First-principles data

We ran HSE06 on a (100)-oriented slab of intermetallic CoPt₂Ni₄ (thickness t ≈ 8 Å (ordered-cell indices), Au substitution at the outermost Pt sites) (remark: doubtful) and found that its workfunction is 4.6 eV.

When the (110) surface of Ti2WAl (Fm-3m) (6.7 Å film) is calculated with r2SCAN, the workfunction is 4.6 eV.

When CaF2-type platinum dialuminide(311) surface (t_film = 14.2 Å) is calculated with HSE06, the workfunction is 4.3 eV.

We ran PBEsol on a (100) slab of scandium tin oxide Sc₃SnO (P4/mbm) (t_film = 6.2 Å) (remark: doubtful: this method may have relaxed the cell to another structure than the given one) and found that its workfunction is 2.9 eV.

We ran LDA on Ag₂AsS₃(010) surface (Imm2) (t_film = 11.4 Å) and found that its workfunction is 5.7 eV.

We ran SG4 on a (110) slab of tungsten ruthenium cobalt silicide WRu₃CoSi₅ (P4mm) (t_film = 8.2 Å) (remark: doubtful: the k-mesh, or the interpolation on it, may be too coarse) and found that its workfunction is 4.8 eV.

When the (010) surface of Pd4CuSn (C2/m) (8.6 Å film) is calculated with r2SCAN, the workfunction is 4.4 eV.

We ran BLYP on the neutral V(Sn) defect (site 2 of 2) in a sheet of SnBiSbTe₄ (28-atom host supercell) and found that its workfunction is 4.9 eV.

When a (010) film of RuPdO4 (about 10 Å thick ({110} on the underlying tetragonal axes)) is calculated with r2SCAN, the workfunction is 6.6 eV.

We ran GAM on a (110)-oriented slab of intermetallic NbPt₂ (slab thickness of about 10 Å) and found that its workfunction is 4.7 eV.

When ordered Hf₀.₆Ti₀.₄C(010) surface (Immm) (t_film = 4.5 Å) is calculated with PBEsol, the workfunction is 3.4 eV.

When intermetallic HfAu₅(010) surface (Cmmm) (t_film = 12.0 Å) is calculated with vdW-DF-C09, the workfunction is 4.7 eV.